DFT results

Compound, Symmetry, Functional, Result
Hf2RhAl3, R-3m, r²SCAN, Hf-site Vzz -2.03 ×10²¹ V/m²; η of the EFG at Hf 0.00; Hf quadrupolar coupling constant CQ (absolute value) 166 MHz; position of the highest-frequency peak in the hafnium NQR spectrum 35.5 MHz; Rh-site Vzz 4.44 ×10²¹ V/m²; η of the EFG at Rh 0.00
HfPd4Al5, P4/mmm, r²SCAN, single-crystal elastic constant C11 208 GPa; single-crystal elastic constant C12 125 GPa; single-crystal elastic constant C13 136 GPa; single-crystal elastic constant C33 194 GPa; single-crystal elastic constant C44 97.6 GPa; single-crystal elastic constant C66 82.7 GPa
C6H16FeN2O6P2, P-1, r2SCAN+rVV10, closest H–O contact distance 0.98 Å; closest H–C contact distance 1.09 Å; closest N–O contact distance 1.18 Å; closest N–Fe contact distance 1.63 Å; closest C–P contact distance 1.84 Å
Rb2NaCu2Cl6, C2/m, r²SCAN, average on-site plus induced spin moment μs per Cu 0.50 μB